La$_{2}$AcNi$_{6}$B$_{6}$C$_{3}$ (#69) by r2SCAN => total magnetic moment per atom 0.0 Bohr magnetons per atom
Na$_{25}$ZrNb$_{7}$O$_{32}$ (#1) by r2SCAN => total magnetic moment per atom 0.0 Bohr magnetons per atom